Calculated properties

At the r²SCAN+U level, Sr2FeSbO6 (No. 87) shows a 3d-projected electron count per Fe site in the occupied bands of 5.6, a centroid of the occupied Fe 3d PDOS (E_VBM = 0) of -5.74 eV, a 5s-projected electron count per Sb site in the occupied bands of 0.6, a centroid of the occupied Sb 5s PDOS (E_VBM = 0) of -8.27 eV, a 5p-projected electron count per Sb site in the occupied bands of 1.0 and a centroid of the occupied Sb 5p PDOS (E_VBM = 0) of -4.79 eV.
At the r²SCAN+SOC level, BaAgScSe2S (No. 63) shows a valence-band Δ_SO of 0.21 eV, a spin splitting of the valence band of 0.00 meV, a linear-in-k valence-band spin-splitting parameter of 0.00 eV Å, a spin splitting Δ_CB of 0.00 meV and a conduction band spin splitting parameter α_c of 0.00 eV Å.